DFT results

HfTa<sub>2</sub>MoW<sub>2</sub>C<sub>6</sub> (Pm, no. 6) by DFT (PBEsol) (remark: doubtful: the cell and its end members may not have kept one structure) → mixing enthalpy with respect to Pm HfTa<sub>2</sub>Mo<sub>3</sub>C<sub>6</sub> and Pm HfTa<sub>2</sub>W<sub>3</sub>C<sub>6</sub> 0.307 meV per atom